Task: estimate the r2SCAN meta-GGA result for layered hexagonal (held flat) AlN with In on 8.33% of the cation sites, with the dopants confined to every second basal plane (stress-free, Al44In4N48 cell) (remark: not checked against measurements).
Answer: energy difference from the wurtzite phase, E − E_wurtzite 291.0 meV per formula unit